DFT results

We ran DFT (r2SCAN) on one Cl atom replacing one O atom in a-InGaZnO4 at a reduced density of 5.24 g/cm³ (charge +1, as a chloride ion, with Cl bonded to Ga at 2.27 Å, Zn at 2.69 Å) (remark: a learned potential made the glass) and found that its highest harmonic wavenumber of the defect's atoms, with the host held is 284 cm-1 and its Bader charge of that Cl is -0.65 e.